Simulation summary

rhodium silicide (space group Pnma), chlorine trapped by the silicon vacancy, Cl next to 6 Rh and 2 Si by r2SCAN (remark: not checked against measurements) -> binding energy of interstitial Cl to the vacancy (positive if they attract, without zero-point energy) 5.10 eV, binding energy of interstitial Cl to the vacancy (positive if they attract, with zero-point energy) 5.10 eV